Crystal & Space group & Method & Average volume per atom [Å³/atom] \\
\hline
ordered GaP0.25As0.75 & Amm2 & PBE & 23.0 \\